Computed values

With r²SCAN+rVV10, we obtain for AlCl4Cs [Pnma] an energy separation between the two highest valence bands of 0.00 eV.

Calculations on Br2FGd [P63/mmc] with r²SCAN+rVV10 yield a splitting between the highest spin-up and highest spin-down valence states of 0.03 eV.

Calculations on C4HfNbTa2 [P2/m] with r2SCAN yield an elastic stiffness constant C46 of 39.1 GPa.

Calculations on C6H5ClN4 [P21/c] with r²SCAN+rVV10 yield a Cl 3p orbital occupancy per atom of 5.0 and an occupied Cl 3p band center relative to the valence band maximum of -3.06 eV.

Calculations on GaGe2Ni7 [I4/mmm] with r2SCAN yield a plasma frequency of 3.56 eV, a root mean square (RMS) electron velocity on the Fermi surface of 3.84 ×10⁵ m/s, an interconnect figure of merit ρλ of 15.8 ×10⁻¹⁶ Ω m², a min. plasma freq. of 3.36 eV, a maximum Drude plasma frequency of 3.94 eV and a product of resistivity and electron mean free path along the most favourable axis of 12.3 ×10⁻¹⁶ Ω m².

Calculations on C14H10N4 [P21/c] with r²SCAN+rVV10 yield a me* (DOS) of 1.8 mₑ, a NC (300 K) of 6.3e+19 per cm³, an energy of the next conduction band above the lowest one of 0.33 eV, an effective mass of a hole (m*h) of 7.5 mₑ, a DOS effective mass m*_DOS (holes) of 5.8 mₑ and a NV (300 K) of 3.5e+20 per cm³.

With r²SCAN+rVV10, we obtain for AuPRbS2Se [C2/m] a mean atomic volume of 26 A^3/atom.

Calculations on Gd2Ge4Nb3 [Pnma] with r2SCAN yield a mean atomic volume of 19 A^3/atom.

With r2SCAN, we obtain for Fe6IrPt [P4/mmm] an interband part of Im ε(ω) at a photon energy of 0.5 eV of 75, an interband part of Im ε(ω) at a photon energy of 0.75 eV of 45, an interband part of Im ε(ω) at a photon energy of 1 eV of 32, an interband part of Im ε(ω) at a photon energy of 1.25 eV of 29, an interband part of Im ε(ω) at a photon energy of 1.5 eV of 23 and an interband part of Im ε(ω) at a photon energy of 2 eV of 20.

With r2SCAN, we obtain for AuGa3Ni4 [P4/mmm] an interband part of Im ε(ω) at a photon energy of 3 eV of 8.0 and an interband part of Im ε(ω) at a photon energy of 5 eV of 11.

Calculations on ordered LiHf0.5Ti0.5IrSn [P-4m2] with r2SCAN yield a distance to the convex hull of 4 meV atom⁻¹, a cohesive energy of 5.15 eV per atom, a density ρ of 11.16 g/cm³ and an E_form (SOC) of -0.776 eV per atom.

Calculations on Sn4YZr6 [R-3m] with r2SCAN yield an average Bader volume of Y of 17.8 Å^3, an average Bader volume of Zr of 18.8 Å^3 and an average Bader volume of Sn of 32.1 Å^3.

With r²SCAN+U, we obtain for F6InLiNi [P42nm] a nearest-neighbour bond length d(Ni–F) of 2.00 Å, a nearest-neighbour bond length d(Li–F) of 2.02 Å and a nearest-neighbour bond length d(In–F) of 2.08 Å.

With r²SCAN+rVV10, we obtain for C24H32CdN4O14S2 [P-1] an average Bader volume of N of 16.3 Å^3, an average Bader volume of H of 3.9 Å^3, an average Bader volume of Cd of 14.9 Å^3, an average Bader volume of C of 10.3 Å^3, an average Bader volume of O of 18.1 Å^3 and an average Bader volume of S of 5.1 Å^3.

Calculations on CeEu2O6Ta [P21/c] with r²SCAN+U yield an average Bader volume of Ce of 17.5 Å^3, an average Bader volume of Eu of 17.9 Å^3, an average Bader volume of Ta of 9.1 Å^3 and an average Bader volume of O of 14.0 Å^3.

With r²SCAN+U, we obtain for Ca3Co2O12Te2 [P1] an average Bader volume of Ca of 11.1 Å^3, an average Bader volume of Co of 7.8 Å^3, an average Bader volume of Te of 8.4 Å^3 and an average Bader volume of O of 13.2 Å^3.

Calculations on the 119Sn Mössbauer spectrum of GdPtSn [Pnma] with r2SCAN yield a Sn isomer shift δ (vs. CaSnO3 or SnO2) of 1.63 mm/s, a quadrupole splitting (QS) at the Sn site of -0.79 mm/s, a zz component of the Sn electric-field-gradient tensor in its principal axis system of 9.55 ×10²¹ V/m² and a η of the EFG at Sn of 0.08.

Calculations on SrSn3I8 [R-3m] with r²SCAN+rVV10 yield a zz component of the Sr electric-field-gradient tensor in its principal axis system of 0.52 ×10²¹ V/m², a η of the EFG at Sr of 0.00, an absolute value of eQV_zz/h at the strontium nucleus of 3.82 MHz, a Sr NQR frequency ν_NQR (highest line) of 0.637 MHz, a zz component of the Sn electric-field-gradient tensor in its principal axis system of 0.91 ×10²¹ V/m² and a η of the EFG at Sn of 0.45.

Calculations on Mn4SnS8 [R-3m] with r²SCAN+SOC yield a spin magnetisation of 0.61 T.

Calculations on BaIr2Zn3 [Cmcm] with r2SCAN yield a zz component of the Ba electric-field-gradient tensor in its principal axis system of -16.6 ×10²¹ V/m², a η of the EFG at Ba of 0.50, an absolute value of eQV_zz/h at the barium nucleus of 94.5 MHz and a Ba NQR frequency ν_NQR (highest line) of 49.2 MHz.

With r²SCAN+rVV10 shifted to the HSE06 gap, we obtain for AuClO2 [C2/c] a refractive index in the long-wavelength limit of 2.55, an ε∞ of 6.51, a RI at 589 nm of 2.97, a zero-frequency electronic birefringence Δn(0) of 0.382, a refractive-index anisotropy at 589 nm of 1.387 and a direct optical absorption onset E_onset at 1 μm⁻¹ of 1.12 eV.

Calculations on Mn6O12Sb [R-3] with r²SCAN+U yield a Fermi-level density of states g(EF) in the presence of SOC of 0.20 per eV per atom.

With r2SCAN, we obtain for Ag3Zn8 [C2/m] a CIE L* of 90, a CIE a* of 1, a color parameter b* of 1 and a metric chroma C*ab of 1.

Calculations on GaNb4Ni [P4/mcc] with r2SCAN yield an optical absorption per unit volume of a small spherical particle in water between 400 and 700 nm of 12 μm²/μm³ and an optical absorption per unit volume of a small spherical particle in water between 700 and 1350 nm of 3.5 μm²/μm³.

With r2SCAN, we obtain for IrPtRh2 [P4/mmm] an elastic shear modulus of 159 GPa, a modulus of elasticity in tension of 405 GPa, a negative ratio of transverse to axial strain of 0.28, a density ρ of 17.3 g/cm³, a bulk modulus of 300 GPa and a universal elastic anisotropy index of 0.17.

Calculations on NiO12Ru2Sr6 [C2/m] with r²SCAN+U yield an elastic stiffness constant C11 of 209 GPa, an elastic stiffness constant C12 of 83.2 GPa, an elastic stiffness constant C13 of 79.3 GPa, an elastic stiffness constant C22 of 208 GPa, an elastic stiffness constant C23 of 82.7 GPa and an elastic stiffness constant C33 of 233 GPa.

With r2SCAN, we obtain for AgBiOTe [P4/nmm] an average Bader volume of Ag of 19.4 Å^3, an average Bader volume of Bi of 20.3 Å^3, an average Bader volume of O of 13.0 Å^3 and an average Bader volume of Te of 32.3 Å^3.

With r²SCAN+rVV10, we obtain for AsAuTe [P-1] an elastic shear modulus of 12.9 GPa, a modulus of elasticity in tension of 34.4 GPa, a negative ratio of transverse to axial strain of 0.34, a density ρ of 8.67 g/cm³, a bulk modulus of 25.1 GPa and a universal elastic anisotropy index of 7.1.

Calculations on C15H15F2N3O4S [P-1] with r²SCAN+rVV10 yield a C 2p orbital occupancy per atom of 2.7, an occupied C 2p band center relative to the valence band maximum of -5.24 eV, a H 1s orbital occupancy per atom of 0.6, an occupied H 1s band center relative to the valence band maximum of -6.10 eV, an O 2p orbital occupancy per atom of 4.6 and an occupied O 2p band center relative to the valence band maximum of -3.45 eV.

Calculations on Na2O6PbRh2 [C2/m] with r2SCAN yield a distance to the convex hull of 31 meV atom⁻¹, a cohesive energy of 4.26 eV per atom, a density ρ of 6.56 g/cm³ and an E_form (SOC) of -1.245 eV per atom.

Calculations on Br8CaLi6 [Fm-3m] with r2SCAN yield a distance to the convex hull of 23 meV atom⁻¹, a cohesive energy of 3.31 eV per atom and a density ρ of 3.46 g/cm³.

With r²SCAN+rVV10, we obtain for SrEuBr4 [P2/m] a local magnetic moment on Eu of 6.90 Bohr magnetons.